DFT results

| crystal | symmetry | system | functional | remark | result |
|---|---|---|---|---|---|
| strontium oxide (SrO₂) | I4/mmm | compare: structure | PBEsol against the same structure | - | PBEsol total energy minus that of the lower structure in the attempt's report 25 meV/atom |
| ThGa₂ intermetallic | P4/nmm | (112) surface plane | DFT (PBE) | - | γ_surf 0.98 J m⁻² |
| RbBaScGe₂O₇ | P2₁/m | - | DFT (r2SCAN) | - | ΔH_f -2.58 eV atom⁻¹ |
| 550 °C-annealed GaP with a GaAs content of 38% and beryllium doping of 10^17.6 cm⁻³ (growth conditions: 720 °C, anion share 1, 10^−1 bar hydrogen) | - | - | VASP (PBEsol) | in holes, at the solubility limit | doping limit in cm⁻³ (log10) 19.66 |
| H3C–Si–CH2–Si(O)–H dimers at +1.5% strain | - | - | DFT (PBE) | - | strain and steric energy 1.33 eV per dimer |
| Pt₂CdZn intermetallic | P4/mmm | - | DFT (PBE) | - | total magnetic moment per atom 0.00 Bohr magnetons per atom |
| ThTeO4 | Pca21 | (010) surface | r2SCAN+rVV10 | - | ionization potential (semilocal DFT) 5.19 eV; electron affinity χ from a semilocal functional 1.89 eV |
| lanthanum gold oxide (LaAuO₂) | R-3m | - | r2SCAN+rVV10 | - | ΔH_f -2.37 eV atom⁻¹ |
| doped GaAs layer (d = 0.7 µm, N = 1·10¹⁵ cm⁻³) | - | - | VASP (PBE) | - | breakdown voltage (BV) 18.0 V; log10 of the tunneling current density at breakdown 3.04 A/cm²; electron drift velocity at breakdown 0.551 10⁷ cm/s; electric field at α_p = 10⁴ cm⁻¹ 0.215 MV/cm |
| SiMe3(OiPr), 220 °C | - | - | B3LYP-D3(BJ) saddle energies with OrbMol vibrations in transition-state theory | - | log10 selectivity towards oxide 3.23 |
| AlN/GaN gated with TaC (strain = −2.4%, barrier thickness = 11 ML, In in channel layer no. 3) | - | - | Our DFT code (PBE) | planes in order from the GaN | sheet carrier concentration 19.9 10¹²/cm²; averaged barrier height φ_avg 2.14 eV; minimum nitride-plane buckling Δz_min 0.61 Å; 2DEG depth z_2DEG 5.98 Å; energy spacing of the quantised sub-bands 1.16 eV |
| scandium vanadium silicide (ScVSi) | P4/nmm | (001) surface plane | DFT (r2SCAN) | - | γ_surf 1.12 J m⁻² |